Compound, Case, Functional, min. Wiberg BO for Ti–O(carboxyl), Largest titanium–carboxyl oxygen Wiberg bond order
[Ti(C2O4)3]2− in water, "distorted octahedral, singlet, ligand bound by 6 carboxyl O; ligand, in any protonation state: oxalate", ωB97M-V/SMD//B3LYP-D4 with no outer waters, 0.58, 0.59